Calculated properties

compound, space group, method, Reuss bulk modulus K_R at room temperature (r2SCAN) [GPa]
Sc2ZrN3, "I4/mmm, #139", "r²SCAN, Reuss's bound at 300 K", 223.5
ZrTiN, "I41md, #109", "r²SCAN, Reuss's bound at 300 K", 167.3
KSn4Se8, "R-3m, #166", "r²SCAN+rVV10, Reuss's bound at 300 K", 11.9
L10 CoPt, P4/mmm, "r²SCAN, Reuss's bound at 300 K", 211.2